First-principles data

Pt3Al (I4/mcm), Cr substituting for Al, 1 in 8 / DFT-r2SCAN / near-Fermi-level density of states (DOS, window half-width ≈ 0.4 eV) 0.612 states/eV per atom / spin polarization ratio near the Fermi energy 15.78 % / maximum local spin moment 3.005 μB
AuMg4PtRh2 (R-3m), V_Rh^{×} defect, calculated in a cell of 32 atoms / TASK / near-Fermi-level density of states (DOS, window half-width ≈ 0.4 eV) 0.276 states/eV per atom
Ba2Ge2RhRu (P-4m2) / DFT (LDA) / near-Fermi-level density of states (DOS, window half-width ≈ 0.4 eV) 0.587 states/eV per atom
CoIr2Mn (P4/mmm), N_i^{×} defect, calculated in a cell of 32 atoms / DFT (LDA) (remark: doubtful) / near-Fermi-level density of states (DOS, window half-width ≈ 0.4 eV) 1.206 states/eV per atom / spin polarization ratio near the Fermi energy 37.06 % / M_tot per cell 16.8 μB / maximum local spin moment 2.677 μB
La2ScPt4Al3 (P-4m2) / DFT-PBEsol / near-Fermi-level density of states (DOS, window half-width ≈ 0.4 eV) 0.741 states/eV per atom
Mo2SSe7Ti2 (P3m1), V_Ti^{×} defect (site 1 of 2), calculated in a cell of 36 atoms / GFN1-xTB (tight binding) (remark: doubtful: the cells may differ in a second way, such as a distortion that only some of them made, so their differences needn't come from the stated change) / near-Fermi-level density of states (DOS, window half-width ≈ 0.4 eV) 0.606 states/eV per atom
AgCuO4Ru (Imma), Co_Ru defect, 1 in every 4 substituted / r²SCAN+rVV10 / near-Fermi-level density of states (DOS, window half-width ≈ 0.4 eV) 0.366 states/eV per atom / spin polarization ratio near the Fermi energy -11.13 % / M_tot per cell 6.651 μB / maximum local spin moment 1.558 μB
AlAu (P-31m), Cd_Al defect, 1 in every 18 substituted / r²SCAN+SOC / near-Fermi-level density of states (DOS, window half-width ≈ 0.4 eV) 0.214 states/eV per atom
P-AlCTi3, Si_C defect, 1 in every 8 substituted / DFT-HSE06 / near-Fermi-level density of states (DOS, window half-width ≈ 0.4 eV) 0.488 states/eV per atom
P4W (C2/c), As_P defect (next to 2 P and 2 W), 1 in every 24 substituted / r²SCAN+SOC / near-Fermi-level density of states (DOS, window half-width ≈ 0.4 eV) 0.126 states/eV per atom
YCuAs2 (C2/m), Sb substituting for As (4-fold site), 1 in 16 / DFT-PBEsol (remark: doubtful: the cells may differ in a second way, such as a distortion that only some of them made, so their differences needn't come from the stated change) / near-Fermi-level density of states (DOS, window half-width ≈ 0.4 eV) 0.217 states/eV per atom
Ba2BiCaO6 (R-3), V_Ba^{×} defect, calculated in a cell of 30 atoms / DFT-r2SCAN / near-Fermi-level density of states (DOS, window half-width ≈ 0.4 eV) 0.972 states/eV per atom
BaCuNiO5Y (P4mm), O_i^{×} defect, calculated in a cell of 36 atoms / DFT (LDA) / near-Fermi-level density of states (DOS, window half-width ≈ 0.4 eV) 0.451 states/eV per atom
ZrNbFe2AsP (Pmn21) / DFT (LDA) / near-Fermi-level density of states (DOS, window half-width ≈ 0.4 eV) 0.719 states/eV per atom
HfSi6TaZr (P2) / DFT (LDA) / near-Fermi-level density of states (DOS, window half-width ≈ 0.4 eV) 0.294 states/eV per atom
MoNi9Ti2 (P4/mmm) / DFT (LDA) / near-Fermi-level density of states (DOS, window half-width ≈ 0.4 eV) 1.141 states/eV per atom
Mn5Si3-type Si3Y5, Pd_Y defect (8-fold site), 10% Pd doping / r²SCAN+SOC / near-Fermi-level density of states (DOS, window half-width ≈ 0.4 eV) 0.557 states/eV per atom
Hf2CoNi2Si4 (P3m1) / DFT-r2SCAN / near-Fermi-level density of states (DOS, window half-width ≈ 0.4 eV) 0.493 states/eV per atom
GaIn2Sb3 (C2/m) / r²SCAN+D4+SOC / near-Fermi-level density of states (DOS, window half-width ≈ 0.4 eV) 0.552 states/eV per atom
Cu2GeSe3 (P31m), Si_Ge defect, 1 in every 6 substituted / DFT-r2SCAN / near-Fermi-level density of states (DOS, window half-width ≈ 0.4 eV) 0.418 states/eV per atom
Pt2Sn3 (P63/mmc) / optB88-vdW / near-Fermi-level density of states (DOS, window half-width ≈ 0.4 eV) 0.345 states/eV per atom
ScNb2O6 (P21/c) / DFT-PBEsol / near-Fermi-level density of states (DOS, window half-width ≈ 0.4 eV) 0.383 states/eV per atom / Voigt–Reuss–Hill shear modulus 89.95 GPa / Young's modulus (Voigt–Reuss–Hill average) 235.5 GPa / VRH Poisson's ratio 0.309 / polycrystalline longitudinal elastic wave velocity vl 7.950 km s⁻¹ / transverse acoustic velocity vT in polycrystalline form 4.181 km s⁻¹
NPtRhSr2 (P4/mmm) / DFT-HSE06 / near-Fermi-level density of states (DOS, window half-width ≈ 0.4 eV) 0.224 states/eV per atom
GePdTi (P-62m), Nb_Pd defect, 16.7% Nb doping / DFT-HSE06 / near-Fermi-level density of states (DOS, window half-width ≈ 0.4 eV) 0.398 states/eV per atom
Pt5Rh6Ta (Cmmm), Ag_Pt defect (site 2 of 3), 1 in every 15 substituted / vdW-DF-C09 / near-Fermi-level density of states (DOS, window half-width ≈ 0.4 eV) 1.160 states/eV per atom
NbRu6Ta2Ti3 (I4/mmm), V_Ta^{×} defect, calculated in a cell of 24 atoms / DFT-PBEsol / near-Fermi-level density of states (DOS, window half-width ≈ 0.4 eV) 0.475 states/eV per atom
RuIr3O8 (R-3), neutral Ru-on-Ir antisite, 24-atom cell / DFT-HSE06 / near-Fermi-level density of states (DOS, window half-width ≈ 0.4 eV) 0.448 states/eV per atom
Nb3Ni (Pm-3n), Fe_Ni defect, 1 in every 8 substituted / DFT-PBEsol / near-Fermi-level density of states (DOS, window half-width ≈ 0.4 eV) 1.085 states/eV per atom
Co2HfNiSi5 (P3m1) / r²SCAN+rVV10 / near-Fermi-level density of states (DOS, window half-width ≈ 0.4 eV) 0.350 states/eV per atom
AuCa5Zn4 (P4/mmm) / DFT-PBEsol / near-Fermi-level density of states (DOS, window half-width ≈ 0.4 eV) 0.664 states/eV per atom
HfInPt4 (P21/m) / r²SCAN+SOC / near-Fermi-level density of states (DOS, window half-width ≈ 0.4 eV) 0.354 states/eV per atom
CrTi2Zn (P4/mmm), Mo_Ti defect, 1 in every 16 substituted / DFT-HSE06 / near-Fermi-level density of states (DOS, window half-width ≈ 0.4 eV) 0.604 states/eV per atom